orthorhombic Ga2Al2P3As (Amm2) was studied in PBE, where its energy of mixing from Ga4P3As and Al4P3As in the Amm2 structure equals 2.345 meV/atom.
Cd substituting for In in InGaAl2O6 (R3) (1 in 4) was studied in WC, where its net spin moment of the cell equals 1 μB and its largest spin moment on one atom equals 0.077 μB.
tetragonal AlZr2 (I4/mcm) was studied in PET-MAD-S 1.6 (machine-learned potential), where its formation energy equals -0.37 eV per atom.
rhombohedral Mo2Ta2O11 (R-3m) was studied in PBE+D3(BJ), where its formation energy equals -2.40 eV per atom.
rhombohedral VRuO3 (R3c) was studied in PET-OMat-S (machine-learned potential), where its volume equals 10.5 Å³ per atom.
Within PBEsol, a (11-20)-oriented hexagonal VMnC2 surface (P-6m2) (d_slab = 6.7 Å) (remark: doubtful) is found to have a mean distance to the nearest neighbour of 1.929 Å, a distance between the film's outermost nuclei of 5.331 Å and a shortest distance between two atoms of 1.837 Å.
Within HSEsol, a 2D form of trigonal ZrAsBr (P3m1) (number of layers: 3) is found to have a calculated band gap of 0.58 eV.
Within PBE, a (010)-oriented film of ordered Hf0.5Ti0.5Si (film thickness ~10 Å, plane indexed on the ordered lattice, Ta replacing the outermost Hf atoms) is found to have a magnetic moment of 0.04 μB per atom.
Ta_V (site 2 of 2) in orthorhombic CrV3O8 (Cmmm) (sublattice concentration 1/6) was studied in HSEsol, where its net spin moment of the cell equals 10 μB and its largest spin moment on one atom equals 2.302 μB.
tetragonal PdK2H4 (I4/mmm) was studied in WC, where its calculated band gap equals 2.68 eV.
Au substituting for Pd (11-fold site) in Pd6GeSi2 (P31m) (1 in 18) was studied in PBEsol, where its density of states within about 0.4 eV of the Fermi level equals 0.177 states/eV per atom.
Within PBE, a (100)-oriented orthorhombic SnZnN2 surface (Pca21) (d_slab = 8.9 Å) is found to have an electron affinity of 4.84 eV.